DFT results

According to r²SCAN, BaAl2S2Se2 [Cccm] (remark: doubtful) has an average electron effective mass of 0.67 m0. At the r²SCAN level, Be3Zn3S5Se [P3m1] ((0001) biaxial strain, ε = +2%) shows a computed band-gap energy of 2.78 eV. At the GGA-PBEsol level, Sc2ZrPdPt2 [C2/c] ((001) biaxial strain, ε = -1%) shows a lowest optical phonon frequency at Γ (imaginary shown as negative) of -58.09 cm⁻¹. According to HSE, Cr3Si-type Ti3Hg has a DOS near EF (about ±0.2 eV) of 0.276 states/eV per atom.